First-principles data

HSE06 (partly with r²SCAN force constants) + T-matrix and Boltzmann transport run on wurtzite GaN (P63mc), Zn on Ga's site, charge -1, no free-carrier scattering, 1e20 defects/cm³, averaged over directions (remark: the same calculation in r2SCAN missed its lab check on dopants that give free carriers) finished: lattice thermal conductivity at 300 K with defect scattering from the mass difference only = 237 W/(m·K)
PBEsol (partly with r²SCAN force constants) + T-matrix and Boltzmann transport run on 4H-silicon carbide, point defect Feᵢ, 4H polytype, charge +2, no free-carrier scattering, averaged over directions (remark: the same calculation in r2SCAN missed its lab check on dopants that give free carriers; the defect's scattering is probably a little low) finished: lattice contribution to the thermal conductivity at 300 K with 1 × 10¹⁷ defects per cm³ = 425 W/(m·K), lattice thermal conductivity at 300 K for a defect concentration of 1 × 10¹⁸ cm⁻³ = 418 W/(m·K), lattice heat conductivity for 1 × 10¹⁹ defects per cubic centimeter at 300 K = 367 W/(m·K), lattice thermal conductivity at 300 K for a defect concentration of 1 × 10²⁰ cm⁻³ = 208 W/(m·K), κ_lat(300 K) at a defect concentration of 1×10²¹ cm⁻³ = 80.4 W/(m·K)
HSE06 (partly with r²SCAN force constants) + T-matrix and Boltzmann transport run on w-aluminum nitride, point defect Na_Al, charge -2, no free-carrier scattering, 1e20 defects/cm³ (remark: the same calculation in r2SCAN missed its lab check on dopants that give free carriers; the defect's scattering is probably a little low) finished: lattice thermal conductivity perpendicular to the c axis at 300 K = 179 W/(m·K), lattice thermal conductivity along the c axis at 300 K = 166 W/(m·K)
PBEsol (partly with r²SCAN force constants) + T-matrix and Boltzmann transport run on wurtzite zinc oxide (P6₃mc), point defect P_O, charge -1, no free-carrier scattering, 1e20 defects/cm³, averaged over directions (remark: the same calculation in r2SCAN missed its lab check on dopants that give free carriers; the defect's scattering is probably a little low; the change in the bonds probably reaches beyond the atoms calculated) finished: lattice thermal conductivity at 300 K with a boundary scattering length of 20 nm = 8.59 W/(m·K), lattice thermal conductivity at 300 K with a boundary scattering length of 100 nm = 15.2 W/(m·K), lattice thermal conductivity at 300 K with a boundary scattering length of 1000 nm = 23.3 W/(m·K)
PBEsol (partly with r²SCAN force constants) + T-matrix and Boltzmann transport run on diamond-cubic germanium, point defect Auᵢ, charge +1, no free-carrier scattering (remark: the same calculation in r2SCAN missed its lab check on dopants that give free carriers; the host's gap nearly or wholly closes in this functional; rough, as an atom is too loosely held to be harmonic; sensitive to a small gap between the defect's levels) finished: lattice contribution to the thermal conductivity at 300 K with 1 × 10¹⁷ defects per cm³ = 49.7 W/(m·K), lattice thermal conductivity at 300 K for a defect concentration of 1 × 10¹⁸ cm⁻³ = 47.9 W/(m·K), lattice heat conductivity for 1 × 10¹⁹ defects per cubic centimeter at 300 K = 39.4 W/(m·K), lattice thermal conductivity at 300 K for a defect concentration of 1 × 10²⁰ cm⁻³ = 21.6 W/(m·K)
r²SCAN + T-matrix and Boltzmann transport run on α-Al2O3 (R-3c), P on O's site, charge +5, P relaxed off the site, like an interstitial beside a vacancy, no free-carrier scattering, 1e20 defects/cm³, averaged over directions (remark: this method missed its lab check on dopants that give free carriers) finished: lattice thermal conductivity at 300 K with defect scattering from the mass difference only = 38.4 W/(m·K)
HSE06 (partly with r²SCAN force constants) + T-matrix and Boltzmann transport run on cubic boron arsenide (F4̄3m), point defect P_As, neutral, 1e20 defects/cm³ (remark: the same calculation in r2SCAN missed its lab check) finished: lattice thermal conductivity at 300 K with a boundary scattering length of 20 nm = 21.0 W/(m·K), lattice thermal conductivity at 300 K with a boundary scattering length of 100 nm = 65.4 W/(m·K), lattice thermal conductivity at 300 K with a boundary scattering length of 1000 nm = 167 W/(m·K)
PBEsol (partly with r²SCAN force constants) + T-matrix and Boltzmann transport run on diamond (carbon), point defect Feᵢ, charge -1, 1 unpaired electron, no free-carrier scattering (remark: the same calculation in r2SCAN missed its lab check on dopants that give free carriers; leaves out scattering by the defect's spin or reorientation; rough, as its spin state depends on the k-points; sensitive to a small gap between the defect's levels) finished: lattice contribution to the thermal conductivity at 300 K with 1 × 10¹⁷ defects per cm³ = 2280 W/(m·K), lattice thermal conductivity at 300 K for a defect concentration of 1 × 10¹⁸ cm⁻³ = 2000 W/(m·K), lattice heat conductivity for 1 × 10¹⁹ defects per cubic centimeter at 300 K = 1070 W/(m·K), lattice thermal conductivity at 300 K for a defect concentration of 1 × 10²⁰ cm⁻³ = 296 W/(m·K)
HSE06 (partly with r²SCAN force constants) + T-matrix and Boltzmann transport run on beta-Si3N4 (P63/m), Ti on Si's site, neutral, averaged over directions (remark: the same calculation in r2SCAN missed its lab check; this method makes the pure crystal's conductivity far too high) finished: lattice contribution to the thermal conductivity at 300 K with 1 × 10¹⁷ defects per cm³ = 204 W/(m·K), lattice thermal conductivity at 300 K for a defect concentration of 1 × 10¹⁸ cm⁻³ = 201 W/(m·K), lattice heat conductivity for 1 × 10¹⁹ defects per cubic centimeter at 300 K = 179 W/(m·K), lattice thermal conductivity at 300 K for a defect concentration of 1 × 10²⁰ cm⁻³ = 108 W/(m·K), κ_lat(300 K) at a defect concentration of 1×10²¹ cm⁻³ = 44.2 W/(m·K)
PBEsol (partly with r²SCAN force constants) + T-matrix and Boltzmann transport run on c-silicon, point defect Ptᵢ, neutral (remark: the same calculation in r2SCAN missed its lab check; from a small supercell, whose images affect the defect strongly; rough, as an atom is too loosely held to be harmonic; rough, as it relaxed to another structure than r2SCAN's; that move may be an artifact of one k-point; rough, as its distortion may be an artifact of one k-point) finished: lattice contribution to the thermal conductivity at 300 K with 1 × 10¹⁷ defects per cm³ = 130 W/(m·K), lattice thermal conductivity at 300 K for a defect concentration of 1 × 10¹⁸ cm⁻³ = 119 W/(m·K), lattice heat conductivity for 1 × 10¹⁹ defects per cubic centimeter at 300 K = 84.3 W/(m·K), lattice thermal conductivity at 300 K for a defect concentration of 1 × 10²⁰ cm⁻³ = 35.9 W/(m·K)
HSE06 (partly with r²SCAN force constants) + T-matrix and Boltzmann transport run on zinc blende boron nitride, point defect F_N, charge +1, 1 unpaired electron, no free-carrier scattering, 1e20 defects/cm³ (remark: the same calculation in r2SCAN missed its lab check on dopants that give free carriers; the defect's scattering is probably a little low; leaves out scattering by the defect's spin or reorientation; from a small supercell, whose images affect the defect strongly; rough, as an atom is too loosely held to be harmonic; rough, as its distortion may be an artifact of one k-point) finished: lattice thermal conductivity at 300 K with a boundary scattering length of 20 nm = 57.3 W/(m·K), lattice thermal conductivity at 300 K with a boundary scattering length of 100 nm = 140 W/(m·K), lattice thermal conductivity at 300 K with a boundary scattering length of 1000 nm = 246 W/(m·K)
PBEsol (partly with r²SCAN force constants) + T-matrix and Boltzmann transport run on indium gallium zinc oxide (ZnInGaO₄) (R3m), point defect Mg_Ga, ordered model, charge -1, no free-carrier scattering, 1e20 defects/cm³, averaged over directions (remark: the same calculation in r2SCAN missed its lab check on dopants that give free carriers; the defect's scattering is probably a little low; the real, disordered material conducts heat much less well) finished: lattice thermal conductivity at 300 K with a boundary scattering length of 20 nm = 5.21 W/(m·K), lattice thermal conductivity at 300 K with a boundary scattering length of 100 nm = 9.34 W/(m·K), lattice thermal conductivity at 300 K with a boundary scattering length of 1000 nm = 15.9 W/(m·K)
r²SCAN + T-matrix and Boltzmann transport run on zinc blende boron phosphide (F4̄3m), point defect Cᵢ, charge +1, 1 unpaired electron, no free-carrier scattering, 1e20 defects/cm³ (remark: this method missed its lab check on dopants that give free carriers; leaves out scattering by the defect's spin or reorientation) finished: lattice thermal conductivity at 300 K with defect scattering from force-constant changes only (defect mass neglected) = 209 W/(m·K)
r²SCAN + T-matrix and Boltzmann transport run on zinc blende aluminum arsenide, point defect Ta_Al, neutral, 2 unpaired electrons, 1e20 defects/cm³ (remark: this method missed its lab check; leaves out scattering by the defect's spin or reorientation) finished: lattice thermal conductivity at 300 K with defect scattering from the mass difference only = 32.9 W/(m·K), lattice thermal conductivity at 300 K with defect scattering from force-constant changes only = 59.2 W/(m·K)
HSE06 (partly with r²SCAN force constants) + T-matrix and Boltzmann transport run on α-gallium oxide, point defect Hᵢ, charge +1, no free-carrier scattering, 1e20 defects/cm³ (remark: the same calculation in r2SCAN missed its lab check on dopants that give free carriers; the defect's scattering is probably a little low) finished: lattice thermal conductivity perpendicular to the c axis at 300 K = 13.4 W/(m·K), lattice thermal conductivity along the c axis at 300 K = 14.7 W/(m·K)
HSE06 (partly with r²SCAN force constants) + T-matrix and Boltzmann transport run on MgO (Fm-3m), Sb on Mg's site, charge +3, no free-carrier scattering, 1e20 defects/cm³ (remark: the same calculation in r2SCAN missed its lab check on dopants that give free carriers; the defect's scattering is probably a little low) finished: lattice thermal conductivity at 300 K with defect scattering from force-constant changes only = 44.4 W/(m·K)
HSE06 (partly with r²SCAN force constants) + T-matrix and Boltzmann transport run on bixbyite indium oxide, point defect Mo_In, C2-symmetric In site, charge +3, no free-carrier scattering, 1e20 defects/cm³ (remark: the same calculation in r2SCAN missed its lab check on dopants that give free carriers; the defect's scattering is probably a little low) finished: lattice thermal conductivity at 300 K with a boundary scattering length of 20 nm = 3.16 W/(m·K), lattice thermal conductivity at 300 K with a boundary scattering length of 100 nm = 4.93 W/(m·K), lattice thermal conductivity at 300 K with a boundary scattering length of 1000 nm = 8.10 W/(m·K)
r²SCAN + T-matrix and Boltzmann transport run on zinc blende aluminum phosphide (F4̄3m), point defect Ga_Al, neutral (remark: this method missed its lab check) finished: lattice contribution to the thermal conductivity at 300 K with 1 × 10¹⁷ defects per cm³ = 106 W/(m·K), lattice thermal conductivity at 300 K for a defect concentration of 1 × 10¹⁸ cm⁻³ = 105 W/(m·K), lattice heat conductivity for 1 × 10¹⁹ defects per cubic centimeter at 300 K = 96.1 W/(m·K), lattice thermal conductivity at 300 K for a defect concentration of 1 × 10²⁰ cm⁻³ = 62.3 W/(m·K), κ_lat(300 K) at a defect concentration of 1×10²¹ cm⁻³ = 25.4 W/(m·K)
HSE06 (partly with r²SCAN force constants) + T-matrix and Boltzmann transport run on zinc blende indium phosphide (F4̄3m), point defect Si_P, charge -1, no free-carrier scattering, 1e20 defects/cm³ (remark: the same calculation in r2SCAN missed its lab check on dopants that give free carriers; the defect's scattering is probably a little low; the change in the bonds probably reaches beyond the atoms calculated) finished: lattice thermal conductivity at 300 K with defect scattering from force-constant changes only = 55.5 W/(m·K)